ferroelectric orthorhombic HfO₂, defect pair of an Y-for-Hf substitution and a La-for-Hf substitution (Y_Hf–La_Hf), charge -1, spin 1/2, about C1 symmetry, nucleus: O with 3 Hf at 2.11 to 2.24 Å and 1 La at 2.43 Å, 4.59 Å from the atom with the most spin by r2SCAN on HSE06 geometries (remark: this charge is never the stable one; the electron may be partly the host's own; in a test radical the isotropic part was over 25% off the all-electron value) => ¹⁷O Fermi contact term -4.58 MHz, anisotropic ¹⁷O hyperfine coupling constant b (A∥ = a + 2b) -3.81 MHz
m-ZrO₂, defect pair of an O monovacancy and a Nb-for-Zr substitution (V_O–Nb_Zr), charge -1, spin 1, on the O site with 4 Zr at a mean 2.21 Å, about C1 symmetry, nucleus: O with 3 Zr at 2.17 to 2.19 Å and 1 Nb at 2.24 Å, 2.24 Å from the atom with the most spin by PBEsol on HSE06 geometries => ¹⁷O Fermi contact term 1.50 MHz, anisotropic ¹⁷O hyperfine coupling constant b (A∥ = a + 2b) 1.91 MHz, ¹⁷O NQCC 0.71 MHz, Voronoi spin population of the atom 0.069 electrons
α-Al2O3 (R-3c), interstitial Pt, charge +1, spin 1/2, about C1 symmetry, nucleus: O with 3 Al at 1.86 to 1.94 Å and 1 Pt at 2.02 Å, 2.02 Å from the atom with the most spin by DD-PBE0 on HSE06 geometries => ¹⁷O Fermi contact term -42.5 MHz, anisotropic ¹⁷O hyperfine coupling constant b (A∥ = a + 2b) -16.2 MHz, ¹⁷O NQCC -4.30 MHz, Voronoi spin population of the atom 0.086 electrons